## MnRu2As (space group Fm-3m), (110) surface, 8.4 Å film
PBEsol results
vacuum work function: 4.67 eV

## Ta3HfSi2(110) (space group Fmm2), slab thickness = 6.6 Å
HISS+SOC results
remark: doubtful: it includes the strain energy of another functional's geometry
surface energy: 2.85 J m-2